## Si-doped GaAs (F-43m, 3.4×10²⁰ cm⁻³, 1.56% of As sites substituted), periodic dopants in the neutral charge state, lattice vectors of the r2SCAN-relaxed undoped host, spin-orbit effects omitted
TASK on r2SCAN geometries results
remark: not checked against measurements
number of valence-band holes per acceptor: 1

## Ge (Fd-3m) doped with 1.56 at.% substitutional B (6.8×10²⁰ cm⁻³), periodic arrangement of neutral dopant atoms, undoped bulk r2SCAN cell dimensions, without spin-orbit coupling, E_CBM evaluated at L
TASK on r2SCAN geometries results
remark: not checked against measurements
number of valence-band holes per acceptor: 1

## 2H-phase WSe2 (P63/mmc) with 4.17% Ta-for-W substitution (dopant concentration 6.7×10²⁰ cm⁻³), neutral dopants periodically arranged in the layered bulk, cell fixed to the undoped r2SCAN+rVV10 one, spin-orbit interaction omitted
HSE06 on r2SCAN+rVV10 geometries results
remark: not checked against measurements
number of valence-band holes per acceptor: 1
calculated bandgap of the undoped material: 1.497 eV

## Be-doped GaN (P63mc, 2.08% of Ga sites substituted, 9.2×10²⁰ cm⁻³), periodic dopants in the neutral charge state, lattice vectors of the r2SCAN-relaxed undoped host, spin-orbit effects omitted
TASK on r2SCAN geometries results
remark: not checked against measurements
number of valence-band holes per acceptor: 1

## Ge (Fd-3m) doped with 0.463 at.% substitutional B (2.0×10²⁰ cm⁻³), periodic arrangement of neutral dopant atoms, undoped bulk r2SCAN cell dimensions, without spin-orbit coupling, E_CBM evaluated at L
r2SCAN meta-GGA results
remark: not checked against measurements
number of valence-band holes per acceptor: 1

## Si3Ge (P-4m2) with Ga on 2.08% of the Ge sites (2.5×10²⁰ cm⁻³), ordered alloy, periodic array of neutral dopants, at the undoped r2SCAN lattice, no spin-orbit coupling
LAK on r2SCAN geometries results
remark: not checked against measurements
number of valence-band holes per acceptor: 1

## cubic SiC (3C, F-43m) with 3.7% of the silicon atoms replaced by boron (1.8×10²¹ cm⁻³), periodic dopants in the neutral charge state, lattice vectors of the r2SCAN-relaxed undoped host, spin-orbit effects omitted
HSE06 on r2SCAN geometries results
remark: not checked against measurements
number of valence-band holes per acceptor: 1
calculated bandgap of the undoped material: 2.224 eV

## Si-doped InP (F-43m, 7.3×10²⁰ cm⁻³, 3.7% of P sites substituted), neutral dopant repeated periodically, cell clamped at the dopant-free r2SCAN+rVV10 lattice, SO coupling ignored
LAK on r2SCAN geometries results
remark: not checked against measurements
number of valence-band holes per acceptor: 1

## Ge-doped InAs (F-43m, 6.6×10²⁰ cm⁻³, 3.7% of As sites substituted), neutral dopant repeated periodically, cell clamped at the dopant-free r2SCAN+rVV10 lattice, SO coupling ignored
LAK on r2SCAN geometries results
remark: not checked against measurements
number of valence-band holes per acceptor: 1

## 2H-MoSe2 (P63/mmc) with Ta on 2% of the Mo sites (3.2×10²⁰ cm⁻³), bulk layered crystal, periodic array of neutral dopants, at the undoped r2SCAN+rVV10 lattice, no spin-orbit coupling
TASK on r2SCAN+rVV10 geometries results
remark: not checked against measurements
number of valence-band holes per acceptor: 1

## 2H-WS2 (space group P63/mmc) doped with 2.3×10²¹ cm⁻³ tantalum occupying 12.5% of the tungsten sites, neutral dopants periodically arranged in the layered bulk, cell fixed to the undoped r2SCAN+rVV10 one, spin-orbit interaction omitted
TASK on r2SCAN+rVV10 geometries results
remark: not checked against measurements
number of valence-band holes per acceptor: 1

## InAs (F-43m) at 6.25% C occupancy of the As site (1.1×10²¹ C atoms per cm³), neutral dopant repeated periodically, cell clamped at the dopant-free r2SCAN+rVV10 lattice, SO coupling ignored
LAK on r2SCAN geometries results
remark: not checked against measurements
number of valence-band holes per acceptor: 1

## Al-doped SiGe (F-43m, 8.7×10²⁰ cm⁻³, 3.7% of Si sites substituted), non-SOC calculation, ordered alloy host at its undoped r2SCAN lattice constants, periodic neutral impurity array
LAK on r2SCAN geometries results
remark: not checked against measurements
number of valence-band holes per acceptor: 1

## Zn-doped InAs (F-43m, 6.6×10²⁰ cm⁻³, 3.7% of In sites substituted), neutral dopant repeated periodically, cell clamped at the dopant-free r2SCAN+rVV10 lattice, SO coupling ignored
HSE06 on r2SCAN geometries results
remark: not checked against measurements
number of valence-band holes per acceptor: 1
calculated bandgap of the undoped material: 0.399 eV

## Si (Fd-3m) with In on 3.12% of the Si sites (1.5×10²¹ cm⁻³), periodic array of neutral dopants, at the undoped r2SCAN lattice, no spin-orbit coupling
r2SCAN meta-GGA results
remark: not checked against measurements
number of valence-band holes per acceptor: 1

## Ge-doped GaAs (F-43m, 6.9×10²⁰ cm⁻³, 3.12% of As sites substituted), periodic dopants in the neutral charge state, lattice vectors of the r2SCAN-relaxed undoped host, spin-orbit effects omitted
TASK on r2SCAN geometries results
remark: not checked against measurements
number of valence-band holes per acceptor: 1

## cubic SiC (3C, F-43m) with 6.25% of the silicon atoms replaced by boron (3.0×10²¹ cm⁻³), periodic dopants in the neutral charge state, lattice vectors of the r2SCAN-relaxed undoped host, spin-orbit effects omitted
TASK on r2SCAN geometries results
remark: not checked against measurements
number of valence-band holes per acceptor: 1

## Mg-doped GaN (P63mc, 2.78% of Ga sites substituted, 1.2×10²¹ cm⁻³), periodic dopants in the neutral charge state, lattice vectors of the r2SCAN-relaxed undoped host, spin-orbit effects omitted
HSE06 on r2SCAN geometries results
remark: not checked against measurements
number of valence-band holes per acceptor: 1
calculated bandgap of the undoped material: 3.199 eV

## B-substituted Si (Fd-3m, dopant site fraction 3.12%, dopant density 1.5×10²¹ cm⁻³), periodic dopants in the neutral charge state, lattice vectors of the r2SCAN-relaxed undoped host, spin-orbit effects omitted
LAK on r2SCAN geometries results
remark: not checked against measurements
number of valence-band holes per acceptor: 1

## Si (Fd-3m) doped with 0.463 at.% substitutional In (2.3×10²⁰ cm⁻³), periodic dopants in the neutral charge state, lattice vectors of the r2SCAN-relaxed undoped host, spin-orbit effects omitted
TASK on r2SCAN geometries results
remark: not checked against measurements
number of valence-band holes per acceptor: 1

## Si3Ge (P-4m2) with a substitutional Ga concentration of 3.8×10²⁰/cm³ (3.12% of Ge lattice sites), non-SOC calculation, ordered alloy host at its undoped r2SCAN lattice constants, periodic neutral impurity array
TASK on r2SCAN geometries results
remark: not checked against measurements
number of valence-band holes per acceptor: 1

## Al-doped 3C-SiC (F-43m, 7.6×10²⁰ cm⁻³, 1.56% of Si sites substituted), periodic dopants in the neutral charge state, lattice vectors of the r2SCAN-relaxed undoped host, spin-orbit effects omitted
LAK on r2SCAN geometries results
remark: not checked against measurements
number of valence-band holes per acceptor: 1

## Si (Fd-3m) doped with 1.56 at.% substitutional In (7.7×10²⁰ cm⁻³), periodic dopants in the neutral charge state, lattice vectors of the r2SCAN-relaxed undoped host, spin-orbit effects omitted
TASK on r2SCAN geometries results
remark: not checked against measurements
number of valence-band holes per acceptor: 1

## Si3Ge (P-4m2) with Al on 4.17% of the Si sites (1.5×10²¹ cm⁻³), ordered alloy, periodic array of neutral dopants, site beside 2 Si and 2 Ge, at the undoped r2SCAN lattice, site symmetry mm2, no spin-orbit coupling
TASK on r2SCAN geometries results
remark: not checked against measurements; another form is close in energy, and other methods may prefer it
number of valence-band holes per acceptor: 1